hexagonal indium manganite (P6_3cm) by HSE06 -> computed energy gap 2.49 eV
cubic YWN3 (Ia-3) by HSE06 -> computed energy gap 2.16 eV
trigonal Y2HfO4F2 (P-3m1) by r2SCAN+rVV10 -> computed energy gap 4.99 eV
tetragonal Li3Cd6In3Te4Se8 (P-4) by r2SCAN+rVV10 -> computed energy gap 1.34 eV
NaAlTe2 (I4/mcm) by HSE06 -> computed energy gap 2.06 eV
triclinic SrIn14TcO24 (P-1) by HSE06 -> computed energy gap 2.18 eV
tetragonal CsScO(CN2) (P4/nmm) by r2SCAN+rVV10 -> computed energy gap 2.48 eV
Ra9Pd6O2 (R-3) by r2SCAN -> computed energy gap 0.00 eV